First-principles data

Within r2SCAN+U+rVV10, SnCo₂RbCl₈ (space group #148) is found to have a magnetisation of 0.19 T.